Formula	System	Method	Remark	Lowest harmonic frequency in the band [1/cm]	Harmonic vibrational frequency of the band's highest mode [1/cm]
Si(100)-(2×1), with one OH and one H on each dimer, and every OH on the same side of the row	band of the umbrella of CH3 bonded to Si (3 modes per cell) at the reacting site after the step O-H* + SiMe3(NMe2) → O-SiMe3* + HNMe2, 1.2 nm² cell	r2SCAN+rVV10	the product may have lower forms	1261	1270